Calculated properties

Task: estimate the r²SCAN result for MnHf2Te2 in I4/mmm.
Answer: volume 24.7 Å³ per atom